Experiment gives Sn2S3 (Pnma) a band gap of 1.1 eV (single crystal, 300 K, indirect, XPS and IPES).
Task: estimate the HSE06+D3 result for ottemannite Sn$_2$S$_3$.
Answer: theoretical band gap 1.1 eV

Task: estimate the r2SCAN result for GaPd$_3$Sc$_2$ [P$\bar{3}$m1, #164].
Answer: shear modulus 17 GPa and Young's modulus 49 GPa

Q: What does r2SCAN+rVV10 give for CdHg$_2$Te$_3$(13$\bar{3}$) surface [Cc, #9]?
A: The surface energy is 0.3 J/m².

Task: estimate the r2SCAN result for La$_2$Ba$_2$O$_5$(010) surface [Pbam, #55].
Answer: surface energy 0.7 J/m²